SevenNet-0 (machine-learned potential) predicts that ScTiNi [No. 189] has a formation energy of -0.4 eV/atom. rev-vdW-DF2 gives HgHI [No. 1] a formation energy of -0.3 eV/atom. DFT (PBEsol) gives MgAgInS3 [Cm] a formation energy of -0.7 eV/atom. r2SCAN meta-GGA gives Cs3Au2I [No. 15] a formation energy of -0.8 eV/atom.